Computed values

[DFT-r2SCAN] CrTiTaO6 (P42nm): bulk modulus = 234 GPa
[DFT-r2SCAN] orthorhombic Fe6NaGe6 (Immm, #71): bulk modulus = 122 GPa
[DFT-r2SCAN] Pd7CdAs2 (I4/mmm): bulk modulus = 151 GPa
[DFT-r2SCAN] monoclinic Ni3Ca4C4N (C2/m, #12): bulk modulus = 89 GPa